Simulation summary

compound & symmetry & theory & L* & color coordinate a* & CIE b* & CIE 1976 a,b chroma \\
\hline
CaRh₄As₃ & P4/mmm & DFT-r2SCAN & 79 & 0.00 & 6 & 6 \\